Calculated properties

With DFT-PBEsol, we obtain for orthorhombic In3PAsSb in No. 20 (remark: without LO-TO splitting) a highest Γ-point phonon frequency of 309 cm⁻¹.